Calculated properties

formula	space group	functional	result
Rb₂ZnSnTe₄	I4̄2m	r2SCAN+rVV10	unsigned quadrupole coupling constant (QCC) of Zn 2.18 MHz; highest pure quadrupole resonance frequency of zinc 0.655 MHz; principal EFG component Vzz at the Sn site -2.12 ×10²¹ V/m²; asymmetry parameter η of the Sn EFG tensor 0.00; principal EFG component Vzz at the Te site 47.0 ×10²¹ V/m²; asymmetry parameter η of the Te EFG tensor 0.65
(Br₅)(AsF₆)	C2/c	r2SCAN+rVV10	E_f -1.27 eV/atom
V₈MoCr₂	C2/m	r2SCAN	avg. Bader charge (V) 0.24 e; avg. Bader charge (Mo) -0.97 e; avg. Bader charge (Cr) -0.46 e
Sr₂LaNbO₆	P2₁/c	r2SCAN	principal EFG component Vzz at the Sr site -5.48 ×10²¹ V/m²; asymmetry parameter η of the Sr EFG tensor 0.37; unsigned quadrupole coupling constant (QCC) of Sr 40.4 MHz; highest pure quadrupole resonance frequency of strontium 6.66 MHz; principal EFG component Vzz at the La site 5.44 ×10²¹ V/m²; asymmetry parameter η of the La EFG tensor 0.63
LaAu₃Sn	Cmcm	r2SCAN	orbital-resolved DOS at EF for La 5d (eV⁻¹ per La atom) 0.64; orbital-resolved DOS at EF for La 4f (eV⁻¹ per La atom) 0.10; orbital-resolved DOS at EF for Au 5d (eV⁻¹ per Au atom) 0.066; orbital-resolved DOS at EF for Sn 5s (eV⁻¹ per Sn atom) 0.078; orbital-resolved DOS at EF for Sn 5p (eV⁻¹ per Sn atom) 0.60
In₂SnGeBr₆	P4mm	r2SCAN+rVV10 shifted to the HSE06 gap	static refractive index n(0) 2.58; electronic part of the relative permittivity (εel) 6.67; refractive index at 589 nm 2.91; long-wavelength Δn 0.196; double refraction for 589 nm light 0.137; direct absorption onset at α = 1 μm⁻¹ 1.04 eV
Ta₂Ni₃Pt₂	C2/m	r2SCAN	σ_abs/V for a small spherical nanoparticle in water at λ = 400–700 nm 8.0 μm²/μm³; σ_abs/V for a small spherical nanoparticle in water at λ = 700–1350 nm 3.5 μm²/μm³
Rb₂TlAsF₆	R3	r2SCAN	in-plane (ab) hole effective mass 1.3 m₀; hole effective mass along c 2.0 m₀
TlBi(SO₄)₂	R3̄	r2SCAN	energy separation between the two highest valence bands 0.44 eV
MgNb₅Rh₆	P2/m	r2SCAN	⟨V_Bader⟩(Mg) 5.0 Å3; ⟨V_Bader⟩(Nb) 13.7 Å3; ⟨V_Bader⟩(Rh) 19.0 Å3
ZrBr₂Cl₂	P2/c	r2SCAN+rVV10	E_f -1.86 eV/atom
CaCoRhGe₂	I4̄m2	r2SCAN	unsigned quadrupole coupling constant (QCC) of Co 23.8 MHz; highest pure quadrupole resonance frequency of cobalt 5.11 MHz; principal EFG component Vzz at the Rh site -0.32 ×10²¹ V/m²; asymmetry parameter η of the Rh EFG tensor 0.32; principal EFG component Vzz at the Ge site 6.07 ×10²¹ V/m²; asymmetry parameter η of the Ge EFG tensor 0.17
La2Co2P2N	C2/m	r2SCAN	avg. Bader charge (La) 1.61 e; avg. Bader charge (Co) 0.27 e; avg. Bader charge (P) -1.13 e; avg. Bader charge (N) -1.52 e
Ni₅Zn₂Sn	I4/mmm	r2SCAN	volume per atom 12.1 Å³ per atom
CuTeF₆	P1̄	r2SCAN	electron DOS mass mde 3.4 m₀; effective density of states in the conduction band at 300 K 1.6e+20 cm^-3; energy of the next same-spin conduction band above the lowest conduction band 3.05 eV; valence-band hole effective mass 1.3 m₀; effective hole mass for density of states calculations 1.7 m₀; VB effective density of states at 300 K 5.5e+19 cm^-3
Au₂HfAl	P6₃/mmc	r2SCAN	⟨V_Bader⟩(Au) 24.8 Å3; ⟨V_Bader⟩(Hf) 14.3 Å3; ⟨V_Bader⟩(Al) 8.8 Å3
Cu₂ZnO₄	I4₁/a	r2SCAN	bulk modulus B 146 GPa
ScHf2Al9	P4/mmm	r2SCAN	D(EF) with spin-orbit interaction 0.33 per eV per atom; E_coh (SOC) 4.47 eV/atom
CuAuO₂	R3̄m	r2SCAN	modulus of elasticity in shear 51.9 GPa; elastic modulus 141 GPa; negative ratio of transverse to axial strain 0.36; density 10.4 g/cm³; bulk modulus of elasticity 160 GPa; elastic anisotropy (universal index) 1.7
TlP₄N₇	Pmn2₁	r2SCAN	energy above the ground-state hull 7 meV atom⁻¹; cohesive energy (E_coh) 4.55 eV/atom; density 4.96 g/cm³; formation enthalpy with spin-orbit coupling -0.443 eV/atom
C₁₀H₂₀CdN₁₀O₁₀	P1̄	HSE06	calculated smallest direct band-gap energy Eg,dir 4.46 eV; calculated E_gap with SO coupling 4.42 eV
C₅H₈Cl₈N₆O₄P₆	P1̄	r2SCAN+rVV10	C 2p orbital occupancy per atom 2.7; centroid of the occupied C 2p PDOS (E_VBM = 0) -4.99 eV; H 1s orbital occupancy per atom 0.7; centroid of the occupied H 1s PDOS (E_VBM = 0) -4.80 eV; P 3p orbital occupancy per atom 1.4; centroid of the occupied P 3p PDOS (E_VBM = 0) -5.83 eV
Ba₃Cu₃Sc₄O₁₂	I4/mcm	r2SCAN	in-plane (ab) hole effective mass 3.7 m₀; hole effective mass along c 3.7 m₀
EuPdSn	Pnma	r2SCAN	net magnetization 0.00 μB/atom
Mg₃Ag₄In₂	P3̄m1	r2SCAN	real part of the relative permittivity at 633 nm -6.8; ε2 at 633 nm 32
Ca₃Au₄Si₂	C2/m	r2SCAN	volume per atom 22.2 Å³ per atom
GdAg₂InO₄	P3̄m1	r2SCAN	ΘCW -34 K
Y2Cu7Ga3	P2/m	r2SCAN	unscreened plasma frequency 5.14 eV; Fermi velocity vF (rms) 6.29 ×10⁵ m/s; ρ·λ 12.5 ×10⁻¹⁶ Ω m²; lowest Drude plasma frequency 4.60 eV; Drude plasma energy (maximum over directions) 5.64 eV; ρλ along the most favorable axis 10.2 ×10⁻¹⁶ Ω m²
C22H28N2NiO10	P-1	HSE06	calculated smallest direct band-gap energy Eg,dir 3.56 eV
Cs₂ZnMnF₆	Fm3̄m	HSE06	highest Mn on-site moment magnitude within atom-centered spheres 4.34 μ_B
Rb₃AgU₂Se₆	C2/m	r2SCAN+rVV10	centroid of the occupied U 5f PDOS (EF = 0) -1.03 eV; Se 4p orbital occupancy per atom 4.7; centroid of the occupied Se 4p PDOS (EF = 0) -2.76 eV
Sr₂AuO₃	Immm	r2SCAN	average interband ε₂ between 800 and 2500 nm 0.00